{"compound": "Ni₄Pd₄Pt", "space_group": "#139", "method": "r²SCAN-L", "density of states within about 0.4 eV of the Fermi level [states/eV per atom]": 1.275, "spin polarisation near the Fermi level [%]": -61.19, "largest spin moment on one atom [μB]": 0.877}
{"compound": "TiSn2TaS8", "system": "neutral S vacancy (next to 1 Sn and 2 Ta) in a sheet, 36-atom cell", "method": "HSE06", "density of states within about 0.4 eV of the Fermi level [states/eV per atom]": 0.149}
{"compound": "Hf₅Ge₃", "space_group": "#193", "method": "optB88-vdW", "density of states within about 0.4 eV of the Fermi level [states/eV per atom]": 0.506}
{"compound": "AlCuPt", "space_group": "#164", "system": "Ni incorporated on the Pt sublattice (Ni_Pt), 1-in-12 replacement", "method": "HSE06", "density of states within about 0.4 eV of the Fermi level [states/eV per atom]": 0.281}
{"compound": "Ir₂SrO₆", "space_group": "#162", "method": "TPSS", "density of states within about 0.4 eV of the Fermi level [states/eV per atom]": 0.634, "spin polarisation near the Fermi level [%]": 7.91, "largest spin moment on one atom [μB]": 0.548}
{"compound": "Mg14YSc", "space_group": "P4/mmm", "system": "In substituting for Mg (next to 8 Mg), 7.14% In", "method": "BEEF-vdW", "density of states within about 0.4 eV of the Fermi level [states/eV per atom]": 0.521}
{"compound": "Co₈Nb₂TaTi", "space_group": "#115", "system": "neutral Nb vacancy defect (Vac_Nb), 24-atom supercell", "method": "r²SCAN+rVV10", "remark": "doubtful", "density of states within about 0.4 eV of the Fermi level [states/eV per atom]": 1.087, "spin polarisation near the Fermi level [%]": -19.01, "net spin moment of the cell [μB]": 22.42, "largest spin moment on one atom [μB]": 1.635}
{"compound": "SnGa₄Zn₃Ca₂", "space_group": "#21", "system": "Cd incorporated on the Zn sublattice (Cd_Zn) (8-fold site), 1-in-9 replacement", "method": "PBEsol", "density of states within about 0.4 eV of the Fermi level [states/eV per atom]": 0.256}
{"compound": "full-Heusler SnNi₂Ti", "method": "HSE06", "density of states within about 0.4 eV of the Fermi level [states/eV per atom]": 0.391}
{"compound": "Zn₃Pd₂Ti", "space_group": "#99", "system": "Al incorporated on the Zn sublattice (Al_Zn) (next to 5 Pd, 1 Ti and 8 Zn), 1-in-12 replacement", "method": "PBEsol", "density of states within about 0.4 eV of the Fermi level [states/eV per atom]": 0.567, "spin polarisation near the Fermi level [%]": 1.62, "largest spin moment on one atom [μB]": 0.331}
{"compound": "Al₂NiIrMo₁₂", "space_group": "#25", "system": "neutral Al vacancy defect (Vac_Al) (site 1 of 2), 32-atom supercell", "method": "r²SCAN+SOC", "remark": "doubtful: the average over energy may be far from the value at the Fermi level itself, and can even change the other way", "density of states within about 0.4 eV of the Fermi level [states/eV per atom]": 0.828}
{"compound": "Hf₃Si₂", "space_group": "#127", "method": "HSE12s", "density of states within about 0.4 eV of the Fermi level [states/eV per atom]": 0.533}